{"formula": "alpha-Al2O3", "sg": "R-3c", "case": "interstitial Cr", "xc": "DD-RSH-CAM", "remark": "a lower state may be missing; a further charge may be stable; this method missed its lab check", "lower limit of the stable charge states [e]": 0.00}
{"formula": "Ni(CH₂CHCH₂)₂(g) + 2 SiH₃N(CH₃)₂(g) → NiSi₂(s) + 2 CH₃CHCH₂(g) + 2 CH₃NCH₂(g) + 3 H₂(g)", "xc": "ωB97M(2) with measured sublimation enthalpies and rev-vdW-DF2's formation energy of the solid", "remark": "the same calculation in ωB97M-V missed its lab check", "ΔH_rxn(298 K) [eV]": 0.91}
{"formula": "4H-SiC(0001̄) with single-bilayer steps and hydrogen passivation everywhere but the reaction site", "case": "reaction Si2H6(g) → SiH3* + SiH3* (dissociative adsorption; SiH3 goes to the C atom and SiH3 to the Si atom) at an atom of a step's edge and a top atom bonded to it (bare Si and bare C), surface cell area 2.62 nm²", "xc": "transition-state theory on RPBE//r²SCAN+rVV10", "remark": "r2SCAN+rVV10 missed its lab check on barriers", "common logarithm of the barrier-crossing frequency per free site, in s⁻¹, from the gas at 1 Torr and 1100 °C": -0.5, "common logarithm of the barrier-crossing frequency per free site, in s⁻¹, from the gas at 1 Torr and 1350 °C": -0.2, "common logarithm of the barrier-crossing frequency per free site, in s⁻¹, from the gas at 1 Torr and 1600 °C": 0.1}
{"formula": "H-passivated Si(100)-2×1 with each dimer atom bonded to one H", "case": "reaction RuCpEt(CO)2 → Ru(C5H5)Et(CO)* + CO (RuCpEt(CO)2 = dicarbonyl(cyclopentadienyl)(ethyl)ruthenium), 1.18 nm² supercell, gas pressure 10 Pa", "xc": "transition-state theory on ωB97M-V//r²SCAN+rVV10", "remark": "r2SCAN+rVV10 missed its lab check on sticking probabilities; a lower path may exist; with estimated vibrations", "log10 of the surface reaction rate constant relative to the adsorbed state, k in s⁻¹, T = 250 °C": -10.6}
{"formula": "antimony atom replacing sulfur in a free-standing 2H-MoS₂ monolayer", "xc": "rev-vdW-DF2", "remark": "such values missed their lab check", "trap level E_t − E_v (+/0) [eV]": -0.18, "trap depth E_c − E_t (+/0) [eV]": 1.90, "(+1/0) charge transition level relative to the vacuum level [eV]": -6.34, "trap level E_t − E_v (0/-) [eV]": 0.73, "trap depth E_c − E_t (0/-) [eV]": 1.00, "(0/-1) charge transition level relative to the vacuum level [eV]": -5.43}
{"formula": "a-InGaZnO (In:Ga:Zn = 5:1:3)", "case": "O atom (bonded to 2 In and 2 Zn; 3.25 Å from the defect) at an O vacancy (charge 0; the missing O was bonded to 2 In, 1 Ga and 1 Zn; nearest metals Ga at 1.8 Å, In at 2.1 Å, In at 2.1 Å, Zn at 2.5 Å and Ga at 3.5 Å)", "xc": "DFT-r2SCAN", "remark": "not checked against measurements; a learned potential made the glass; with the core hole its sign may differ", "initial-state O 1s core-level shift (CLS) from the mean O binding energy in the defect-free film [eV]": -0.11, "initial-state oxygen 1s core-electron binding energy minus that of the same atom without the defect [eV]": 0.07}
{"formula": "tetragonal-phase (P4mm) PbZr₀.₅Ti₀.₅O₃(001) with SrO-terminated SrRuO₃(001) top and bottom contacts shorted together", "case": "17 cation planes thick, ending in (Zr,Ti)O2, ordered alloy, cubic perovskite SrRuO3 strained to fit the film, abrupt single-domain model", "xc": "RPBE on r²SCAN+rVV10 geometries", "remark": "the same calculation in HSE06 missed its lab check; sensitive to spin; a band edge is near the Fermi level in r2SCAN+rVV10, so carriers may spill into the film", "electron injection barrier at the electrode from which the polarization points away [eV]": 1.90, "n-type SBH (polarization into the interface) [eV]": 0.04, "E_F − E_V at the interface that the polarisation points away from [eV]": 0.63, "hole SBH at the interface on the head side of the polarization vector [eV]": 2.49}
{"formula": "amorphous-phase Ga₂O₃", "case": "O atom (bonded to 3 Ga; 3.11 Å from the defect) at an O vacancy holding one H (charge +1; as H on metal; the missing O was bonded to 3 Ga; nearest metals Ga at 1.8 Å, Ga at 1.8 Å, Ga at 2.6 Å, Ga at 3.1 Å and Ga at 3.4 Å)", "xc": "HSE06 on r²SCAN geometries", "remark": "such values missed their lab check; a learned potential made the glass; the sign means little, as η is near 1", "¹⁷O quadrupole coupling constant (C_Q) [MHz]": 6.29}
{"formula": "RuAl", "sg": "No. 221", "case": "1/2[11̄1](110) slip, in-plane biaxial strain of +2% (positive = tensile)", "xc": "DFT-r2SCAN", "remark": "not checked against measurements; this method probably overstates the magnetism", "γ_us (normal and lateral relaxation) [mJ/m²]": 994, "normalized displacement at the GSFE curve maximum, with sideways relaxation also allowed": 0.48}
{"formula": "ZrAl", "sg": "Cmcm", "case": "jump of one host Al atom into a neighboring Al vacancy, 4.27 Å jump with fractional vector 0, 0, 1", "xc": "RPBE", "remark": "not checked against measurements; not relaxed in its magnetic state; another atom leaves its site on the way", "migration barrier [eV]": 4.45}
{"formula": "rhombohedral Bi2Te3", "sg": "R-3m", "case": "As on Bi's site, with the pure elements as reservoirs", "xc": "DFT-HSE06", "remark": "not checked against measurements", "defect formation enthalpy with the Fermi energy at midgap [eV]": 0.83, "favored charge state for the Fermi level at the gap center [e]": 0.00, "formation energy at the VBM for charge state 0 [eV]": 0.83}
{"formula": "elementary step SiClF* → SiCl* + F* at the Co/Si-terminated (100) surface of CoSi", "xc": "r²SCAN+rVV10//rev-vdW-DF2", "remark": "not checked against measurements; the slab's lower magnetic state isn't used", "Δ_rE for separately adsorbed species [eV]": 0.34}